Simulation summary

r2SCAN+rVV10 predicts that tetragonal BiOCl (P4/nmm) has an E_f of -1.5 eV per atom. In the lab, BiOCl (P4/nmm) shows a formation enthalpy of -366.9 kJ/mol (298.15 K).
r²SCAN predicts that Cd4Nb2O9 (P-3c1) has an E_f of -2.1 eV per atom.
r²SCAN gives Al35SbB12N48 (P1) an E_f of -1.3 eV per atom.
r²SCAN gives Sc6Ni15Si7 (R-3m) an E_f of -0.7 eV per atom.